Compound & Symmetry & Method & ΔEf [eV atom⁻¹] \\
\hline
Co₃Ni₄ & I4/mmm & r2SCAN meta-GGA & 0.00 \\